Calculated properties

MgMn2O8 [P-3m1], sheet, 1 layer / r2SCAN+rVV10 / directionally averaged hole effective mass (harmonic mean) 2.007 m_0
Rb4 S1 Se4 Te1 [Cm] / PBEsol / directionally averaged hole effective mass (harmonic mean) 1.431 m_0 / Voigt–Reuss–Hill shear modulus 9.23 GPa / Young's modulus (Voigt–Reuss–Hill average) 23.27 GPa / max. Γ phonon freq. (computed cell) 321.2 cm⁻¹ / mixing energy relative to Rb2TeSe2 and Rb2SSe2 in the Cmc21 structure 4.346 meV atom⁻¹ / ν_VRH 0.260
O12 Se3 W1 [R-3] / PBEsol / directionally averaged hole effective mass (harmonic mean) 2.169 m_0 / mixing energy relative to WO3 and SeO3 in the R-3c structure 4.751 meV atom⁻¹
Al1 Ga1 Li2 Se2 Te2 [P1] / PBEsol / directionally averaged hole effective mass (harmonic mean) 0.444 m_0 / mixing energy relative to Li2AlGaTe4 and Li2AlGaSe4 in the Pc structure 9.765 meV atom⁻¹
Al8 Ga1 N10 Sc1 [Cm] / BEEF-vdW (remark: doubtful) / directionally averaged hole effective mass (harmonic mean) 2.970 m_0
O10 P2 Ta1 V1 [P4mm] / PBEsol / directionally averaged hole effective mass (harmonic mean) 1.765 m_0 / Voigt–Reuss–Hill shear modulus 57.01 GPa / Young's modulus (Voigt–Reuss–Hill average) 144.3 GPa / max. Γ phonon freq. (computed cell) 1178 cm⁻¹ / ν_VRH 0.266 / longitudinal acoustic velocity (polycrystalline average) 6.205 km/s
Ag1 Cu1 K4 Sb2 [C2/m] / PBEsol / directionally averaged hole effective mass (harmonic mean) 1.353 m_0 / Voigt–Reuss–Hill shear modulus 9.35 GPa / Young's modulus (Voigt–Reuss–Hill average) 24.19 GPa / max. Γ phonon freq. (computed cell) 232.1 cm⁻¹ / mixing energy relative to K2AgSb and K2CuSb in the Cmcm structure 0.996 meV atom⁻¹ / ν_VRH 0.293
Al4 S1 Se3 Te2 [Cm] / r2SCAN / directionally averaged hole effective mass (harmonic mean) 1.601 m_0 / Voigt–Reuss–Hill shear modulus 20.24 GPa / Young's modulus (Voigt–Reuss–Hill average) 48.95 GPa / mixing energy relative to Al2Se2Te and Al2S2Te in the I41md structure 1.105 meV atom⁻¹ / ν_VRH 0.209 / longitudinal acoustic velocity (polycrystalline average) 3.836 km/s
As2 Ba3 O2 Se6 [P-3m1] / r2SCAN (remark: doubtful) / directionally averaged hole effective mass (harmonic mean) 0.690 m_0
Rb2ZnAsH [P21/m] / HSE12s (remark: doubtful) / directionally averaged hole effective mass (harmonic mean) 1.902 m_0
Cu2ZnSnS4 [I-42m] / HSEsol / directionally averaged hole effective mass (harmonic mean) 0.377 m_0
Sr2La2O5 [Cmce] / r2SCAN+D3(BJ)-ATM (remark: doubtful) / directionally averaged hole effective mass (harmonic mean) 1.556 m_0
Br1 Cl5 K1 Na2 Y1 [P1] / vdW-DF-C09 (remark: doubtful) / directionally averaged hole effective mass (harmonic mean) 3.958 m_0
Li2 O4 Pb1 Rb2 [C2/m] / LDA / directionally averaged hole effective mass (harmonic mean) 2.042 m_0
Ag2 Mg1 S4 Ti1 [I-4] / HLE17 / directionally averaged hole effective mass (harmonic mean) 1.410 m_0
CuCd2GaSe4 [Pmn21] / r2SCAN / directionally averaged hole effective mass (harmonic mean) 0.290 m_0
Bi2SiO5 [Cmc21] / r2SCAN / directionally averaged hole effective mass (harmonic mean) 1.319 m_0 / median photon energy of the optical transitions 7.552 eV
Bi1 La1 Se4 Tl2 [P2/m] / r2SCAN / directionally averaged hole effective mass (harmonic mean) 0.390 m_0 / Voigt–Reuss–Hill shear modulus 20.27 GPa / Young's modulus (Voigt–Reuss–Hill average) 51.87 GPa / ν_VRH 0.280 / longitudinal acoustic velocity (polycrystalline average) 3.052 km/s / polycrystalline transverse sound velocity 1.688 km/s
Ca2PbI6 [P-31m] / r2SCAN+D3(BJ) / directionally averaged hole effective mass (harmonic mean) 1.498 m_0
Cd1 Pb4 S5 [Immm] / rev-vdW-DF2 / directionally averaged hole effective mass (harmonic mean) 0.326 m_0
Ge4Se3Te [P21/m] / r2SCAN / directionally averaged hole effective mass (harmonic mean) 0.459 m_0
Al1 Ga6 In5 O18 [P1] / PBEsol (remark: doubtful) / directionally averaged hole effective mass (harmonic mean) 5.814 m_0
Al3 As2 Ga1 P2 [Amm2] / HSE06 / directionally averaged hole effective mass (harmonic mean) 0.265 m_0 / Voigt–Reuss–Hill shear modulus 48.56 GPa / Young's modulus (Voigt–Reuss–Hill average) 121.7 GPa / ν_VRH 0.253 / hardness (Vickers, empirical estimate) 7.333 GPa / longitudinal acoustic velocity (polycrystalline average) 6.509 km/s
AgBO2 [C2/c] / r2SCAN+D3(BJ) / directionally averaged hole effective mass (harmonic mean) 1.922 m_0
Ca3PbGe2O8 [C2] / HSE06 / directionally averaged hole effective mass (harmonic mean) 1.279 m_0 / Voigt–Reuss–Hill shear modulus 35.03 GPa / Young's modulus (Voigt–Reuss–Hill average) 93.22 GPa / max. Γ phonon freq. (computed cell) 772.1 cm⁻¹ / ν_VRH 0.331 / longitudinal acoustic velocity (polycrystalline average) 5.321 km/s
As2 O1 S2 [C2/m] / LDA (remark: doubtful) / directionally averaged hole effective mass (harmonic mean) 0.875 m_0
Ba2 Ca1 O4 Sr1 [P4/mmm] / PBEsol (remark: doubtful) / directionally averaged hole effective mass (harmonic mean) 0.839 m_0
Al1 Ga1 Ge2 Se2 [P2/m] / TASK / directionally averaged hole effective mass (harmonic mean) 0.207 m_0
YGaI4 [C2/m], sheet, 3 layers / rVV10 / directionally averaged hole effective mass (harmonic mean) 0.517 m_0
P1 S3 Zn1 [P-1], two-dimensional (2D) nanosheet, 2 ML / HSE06+D3 (remark: doubtful) / directionally averaged hole effective mass (harmonic mean) 1.168 m_0
Cl3 Cu4 I1 [P-43m] / r2SCAN / directionally averaged hole effective mass (harmonic mean) 0.850 m_0 / max. Γ phonon freq. (computed cell) 222.1 cm⁻¹ / mixing energy relative to CuI and CuCl in the F-43m structure 16.35 meV atom⁻¹
Cd1 In2 P4 Sn1 [I-42m] / r2SCAN / directionally averaged hole effective mass (harmonic mean) 0.170 m_0 / Voigt–Reuss–Hill shear modulus 33.23 GPa / Young's modulus (Voigt–Reuss–Hill average) 85.50 GPa / elastic constant C11 95.63 GPa / elastic constant C12 52.12 GPa / elastic constant C13 52.74 GPa